Computed values

Task: estimate the RPBE//rev-vdW-DF2 result for the reaction MoBr4(g) + 2 CH3OH(g) → Mo(s) + 2 HCHO(g) + 4 HBr(g) (remark: this method missed its lab check, putting depositions too far uphill).
Answer: ZPE-uncorrected reaction energy (electronic energies only) 3.21 eV, reaction Gibbs energy at 200 °C with all gaseous species at partial pressures of 1 bar 0.84 eV, reaction Gibbs energy at 300 °C with all gaseous species at partial pressures of 1 bar 0.47 eV and reaction Gibbs energy at 400 °C with all gaseous species at partial pressures of 1 bar 0.10 eV

Task: estimate the rev-vdW-DF2 result for the reaction Ni(dmap)2(g) + SiH2Cl2(g) → NiSi(s) + 2 CH3N(CH3)CH2C(CH3)O(g) + H2(g) + 2 HCl(g) (dmap: 1-dimethylamino-2-propoxide) (remark: this method missed its lab check, putting depositions too far uphill).
Answer: ZPE-uncorrected reaction energy (electronic energies only) 1.41 eV, reaction Gibbs energy at 200 °C with all gaseous species at partial pressures of 1 bar -1.41 eV, reaction Gibbs energy at 300 °C with all gaseous species at partial pressures of 1 bar -1.92 eV and reaction Gibbs energy at 400 °C with all gaseous species at partial pressures of 1 bar -2.43 eV

Task: estimate the optB88-vdW//rev-vdW-DF2 result for the reaction Rh(MeCp)(chd)(g) + 1/2 chd(g) → Rh(s) + 5/2 C6H6(g) + 2 H2(g) (chd: 1,3-cyclohexadiene) (remark: this method missed its lab check, putting depositions too far uphill).
Answer: ZPE-uncorrected reaction energy (electronic energies only) -0.65 eV, reaction Gibbs energy at 200 °C with all gaseous species at partial pressures of 1 bar -2.89 eV, reaction Gibbs energy at 300 °C with all gaseous species at partial pressures of 1 bar -3.27 eV and reaction Gibbs energy at 400 °C with all gaseous species at partial pressures of 1 bar -3.65 eV

Task: estimate the rev-vdW-DF2 result for the reaction Rh(hfac)(CO)2(g) → Rh(s) + 15/4 C(s) + 5/4 CF4(g) + 2 CO2(g) + HF(g) (hfac: hexafluoroacetylacetonate) (remark: this method missed its lab check, putting depositions too far uphill).
Answer: ZPE-uncorrected reaction energy (electronic energies only) -3.29 eV, reaction Gibbs energy at 200 °C with all gaseous species at partial pressures of 1 bar -5.35 eV, reaction Gibbs energy at 300 °C with all gaseous species at partial pressures of 1 bar -5.74 eV and reaction Gibbs energy at 400 °C with all gaseous species at partial pressures of 1 bar -6.13 eV

Task: estimate the RPBE//rev-vdW-DF2 result for the reaction of Ru(CH2CHCHCH2)(CO)3 gas with 4 HCOOH gas to form solid ruthenium, 11 CO(g) and 7 H2(g) (remark: this method missed its lab check, putting depositions too far uphill).
Answer: ZPE-uncorrected reaction energy (electronic energies only) 10.58 eV, reaction Gibbs energy at 200 °C with all gaseous species at partial pressures of 1 bar 0.06 eV, reaction Gibbs energy at 300 °C with all gaseous species at partial pressures of 1 bar -1.73 eV and reaction Gibbs energy at 400 °C with all gaseous species at partial pressures of 1 bar -3.52 eV

Q: What does rev-vdW-DF2 give for the reaction 2/3 Ru3(CO)12(g) + 9 SiH2Cl2(g) → Ru2Si3(s) + 6 SiHCl3(g) + 8 CO(g) + 6 H2(g) (remark: this method missed its lab check, putting depositions too far uphill)?
A: The ZPE-uncorrected reaction energy (electronic energies only) is 2.59 eV, the reaction Gibbs energy at 200 °C with all gaseous species at partial pressures of 1 bar is -4.22 eV, the reaction Gibbs energy at 300 °C with all gaseous species at partial pressures of 1 bar is -5.48 eV and the reaction Gibbs energy at 400 °C with all gaseous species at partial pressures of 1 bar is -6.75 eV.

Q: What does r2SCAN+rVV10//rev-vdW-DF2 give for the reaction Ta(N(CH3)2)5(g) + 2 SiH4(g) → TaSi2(s) + 5 HCN(g) + 9 H2(g) + 5 CH3(g) (remark: this method missed its lab check, putting depositions too far uphill)?
A: The ZPE-uncorrected reaction energy (electronic energies only) is 18.21 eV, the reaction Gibbs energy at 200 °C with all gaseous species at partial pressures of 1 bar is 4.93 eV, the reaction Gibbs energy at 300 °C with all gaseous species at partial pressures of 1 bar is 2.64 eV and the reaction Gibbs energy at 400 °C with all gaseous species at partial pressures of 1 bar is 0.32 eV.

Q: What does RPBE//rev-vdW-DF2 give for the reaction Ru(s) + SiH4(g) → RuSi(s) + 2 H2(g) (remark: not checked against measurements)?
A: The ZPE-uncorrected reaction energy (electronic energies only) is -1.21 eV, the reaction Gibbs energy at 200 °C with all gaseous species at partial pressures of 1 bar is -1.73 eV, the reaction Gibbs energy at 300 °C with all gaseous species at partial pressures of 1 bar is -1.83 eV and the reaction Gibbs energy at 400 °C with all gaseous species at partial pressures of 1 bar is -1.93 eV.